Computed values

Compound, System, Functional, Remark, Result
a-SiO2 with an OH site density of 4.1 sites/nm², "reaction O-H* + Hf(MeCp)2Me(OMe) → O-Hf(MeCp)2(OMe)* + CH4 (Hf(MeCp)2Me(OMe) = methoxo(methyl)bis(methylcyclopentadienyl)hafnium) at a full inhibitor layer of acetic acid (bound by AcOH + OH* → C2H3O2* + H2O; 3.4 per nm²), less one molecule per cell,, 1.45 nm² cell", optB88-vdW//r²SCAN+rVV10, not checked against measurements; one patch of a glass that a learned potential made; the slab has a lower form, "energy of the transition state with respect to the separated reactants -0.30 eV; Ea from the adsorbed state 1.03 eV; ETS(inhibited) − ETS(uninhibited), each at its best site 0.76 eV; final-state energy with products adsorbed, relative to reactants at infinite separation -2.62 eV; reaction energy from the separated reactants to the separated products -2.39 eV"
bare Ru(0001), "reaction Ru(tmm)(CO)3 → C7H5O3Ru* + H* (by C-H scission; Ru(tmm)(CO)3 = tricarbonyl(trimethylenemethane)ruthenium) at a full inhibitor layer of butylphosphonic acid (bound by BuPO3H2 → PC4H10O3* + ½ H2; 5.7 per nm²), less one molecule per cell,, 1.57 nm² cell", rev-vdW-DF2//r²SCAN+rVV10, not checked against measurements; the reference layer relaxed to a lower form; the top may be a constrained point on the way into the layer, "energy of the transition state with respect to the separated reactants 2.02 eV; ETS(inhibited) − ETS(uninhibited), each at its best site 5.06 eV"
bare W(110) surface, "reaction HfI4 → HfI3* + I* at a full inhibitor layer of butanethiol (bound by BuSH → C4H9* + S* + ½ H2; 2.7 per nm²), 1.48 nm² cell", r²SCAN+rVV10, "not checked against measurements; from a constrained structure, not a true saddle; the inhibitors move aside, over an unknown barrier; the top may be a constrained point on the way into the layer", "energy of the transition state with respect to the separated reactants -0.24 eV; ETS(inhibited) − ETS(uninhibited), each at its best site 4.96 eV"
a-HfO2 with an OH site density of 6.7 sites/nm², "reaction Mo(C6H6)2 → Mo(C6H6)* + C6H6, 1.19 nm² cell", rev-vdW-DF2//r²SCAN+rVV10, r2SCAN+rVV10 missed its lab check on barriers; a lower path may exist; a structure isn't fully relaxed; one patch of a glass that a learned potential made; the saddle covers only part of the step; the saddle may be that of another motion, energy of the transition state with respect to the separated reactants 0.66 eV